First-principles data

## MoP [P-6m2, #187], Pd impurity, rich limits set by the pure elements or spontaneous vacancies, ignoring other compounds
r2SCAN results
remark: this method missed its lab check
equilibrium activation energy of diffusion by P vacancies, from its most stable site (Mo-rich): 3.57 eV
equilibrium activation energy of diffusion by P vacancies, from its most stable site (P-rich): 7.81 eV